Calculated properties

Ir2MoTi3 (Cmmm, No. 65) was studied in GGA-PBEsol, where its ΔEf equals -0.7 eV/atom. Within r²SCAN, Ba4Bi3SbO10 (P1) is found to have a ΔEf of -2.1 eV/atom.